- Ag<sub>7</sub>Al [#123], Zn on the Al site, 1 in 4: r2SCAN (remark: doubtful) average DOS within approximately ±0.4 eV of the Fermi level 0.289 states/eV per atom
- AgRhF5 [C2/c], neutral F vacancy (site 2 of 3), 28-atom cell: BLYP average DOS within approximately ±0.4 eV of the Fermi level 0.674 states/eV per atom, degree of spin polarisation around E<sub>F</sub> -28.40 %, net spin magnetisation per cell 2.882 μB, largest local magnetic moment (spin contribution) 0.434 μB
- ZrTi<sub>4</sub>Ir [#12], (010)-oriented surface, 6.7 Å film: r2SCAN work function φ 4.24 eV
- In2GaP2As [P-3m1], (11-20) surface, 9.5 Å film: r2SCAN work function φ 5.02 eV
- Ba<sub>3</sub>SrNb<sub>2</sub>O<sub>9</sub> [#164]: PBEsol formation energy per atom -3.03 eV/atom
- AgAl<sub>4</sub>InSe<sub>8</sub> [#111]: WC atomic volume 25.0 A^3/atom
- Ca<sub>2</sub>ZnSn [#123], neutral vacant Ca site, 32-atom cell: PBEsol average DOS within approximately ±0.4 eV of the Fermi level 0.403 states/eV per atom
- Ta<sub>3</sub>Mo, thin (001)-oriented layer, about 11 Å thick ({332} on the underlying cubic axes), with W for the outermost Ta: HISS average DOS within approximately ±0.2 eV of the Fermi level 0.586 states/eV per atom
- Rb<sub>6</sub>HgS<sub>4</sub> [#186], Br on the S site (8-fold site), 1 in 16: PET-OMat-S (machine-learned potential) substitution energy -1.03 eV
- V12CuGe3 [Pmmm]: r2SCAN a-axis lattice constant 4.718 Å, cell length b 4.734 Å, unit cell dimension c 9.423 Å
- PbCd<sub>7</sub>S<sub>8</sub> [#38], As on the S site (site 3 of 4), 3.12% As: PBEsol computed energy of the lowest unoccupied state relative to the highest occupied state 0.070 eV
- La<sub>3</sub>PdIn<sub>11</sub> [#123], neutral vacant La site (12-fold site), 30-atom cell: r2SCAN average outward breathing displacement of the defect's nearest neighbours -0.118 Å, maximum host-atom displacement 0.180 Å
- Ba<sub>4</sub>SrAu [#11], (010)-oriented surface, 8.4 Å film: PBEsol work function φ 2.35 eV
- Y<sub>2</sub>ScGe<sub>2</sub> [#127], (100)-oriented surface, 10.9 Å film: vdW-DF3-opt1 average DOS within approximately ±0.2 eV of the Fermi level 0.936 states/eV per atom
- thortveitite-type In<sub>2</sub>Si<sub>2</sub>O<sub>7</sub>, B on the Si site, 1 in 8: r2SCAN substitution energy 4.31 eV
- ordered W<sub>0.25</sub>Mo<sub>0.75</sub>S<sub>0.5</sub>Se<sub>1.5</sub> [#6]: HSE06 computed largest gap near E<sub>F</sub> 1.387 eV, computed energy of the lowest unoccupied state relative to the highest occupied state 1.387 eV
- Ta<sub>2</sub>AlC MAX phase: HSE06 average DOS within approximately ±0.4 eV of the Fermi level 0.250 states/eV per atom
- LaGa<sub>3</sub>Al [#107], (100)-oriented surface, 4.5 Å film: HSEsol work function φ 4.41 eV
- Cd5Zn2S4Se3 [R3m], neutral Se vacancy (site 3 of 3), 42-atom cell: LDA computed largest gap near E<sub>F</sub> 0.526 eV, computed energy of the lowest unoccupied state relative to the highest occupied state 0.526 eV
- Sc3As2 [Pnma], neutral As vacancy (7-fold site), 40-atom cell: r2SCAN+D3(BJ) average DOS within approximately ±0.4 eV of the Fermi level 0.764 states/eV per atom
- TiTa<sub>2</sub>WN<sub>4</sub> [#156], (11-20)-oriented surface, 7.2 Å film: r2SCAN mean nearest-neighbour distance 2.093 Å, extent of the slab's atomic coordinates along the surface normal 5.728 Å, minimum nearest-neighbour distance 1.980 Å
- MgLaSn [#189]: BEEF-vdW average DOS within approximately ±0.4 eV of the Fermi level 0.796 states/eV per atom
- fcc Co, (110)-oriented surface, 11.0 Å film: PBEsol work function φ 4.53 eV; vs experiment: Co (fcc, Fm-3m): work function = 5 eV
- RhAl<sub>3</sub> [#194], (11-20)-oriented surface, 4.3 Å film: r2SCAN E<sub>surf</sub> 1.46 J m⁻²